Calculated properties

transition-state theory on rev-vdW-DF2//r2SCAN+rVV10 predicts that the reaction GeH2(g) + H* → GeH3* (insertion in a surface bond) at a surface Si atom at a step's edge on H-terminated Si(001)-(2×1) stepped surface whose SB step edges are not rebonded (4.73 nm² cell) (remark: not checked against measurements) has a log10(rate/s⁻¹) per free site from the gas at 1 Torr, 800 °C of 4.4, a log10(rate/s⁻¹) per free site from the gas at 1 Torr, 1000 °C of 4.1, a common logarithm of the rate constant in s⁻¹ for the adsorbed reactant to cross the barrier at 400 °C of 10.2, a common logarithm of the rate constant in s⁻¹ for the adsorbed reactant to cross the barrier at 600 °C of 10.7, a common logarithm of the rate constant in s⁻¹ for the adsorbed reactant to cross the barrier at 800 °C of 11.0 and a common logarithm of the rate constant in s⁻¹ for the adsorbed reactant to cross the barrier at 1000 °C of 11.2.
transition-state theory on HSE06-D3(BJ)//r2SCAN+rVV10 predicts that the etch step (*O)3SiF + CF4(g) → (*O)2SiF2 + *OCF3 (CF4 breaking the Si-O back bond) on OH-functionalized amorphous SiO2 at 4.1 OH/nm² (at the Si that starts bonded to F at 1.56, O at 1.61, O at 1.62 and O at 1.63 Å, whose 1.63 Å bond breaks, 1.45 nm² cell) (remark: r2SCAN+rVV10 missed its lab check on barriers; one patch of a glass that a learned potential made; one site of one small amorphous model; the surface is metastable, as it has a lower form) has a log10(r/s⁻¹) for barrier crossing per vacant site from the gas at 1 Torr and 25 °C of -45.9, a log10(r/s⁻¹) for barrier crossing per vacant site from the gas at 1 Torr and 250 °C of -25.2, a log10(r/s⁻¹) for barrier crossing per vacant site from the gas at 1 Torr and 600 °C of -14.0, a log10 of the rate constant in s⁻¹ for passage from the adsorbed state through the TS at 25 °C of -43.7, a log10 of the rate constant in s⁻¹ for passage from the adsorbed state through the TS at 250 °C of -19.8 and a log10 of the rate constant in s⁻¹ for passage from the adsorbed state through the TS at 600 °C of -7.1.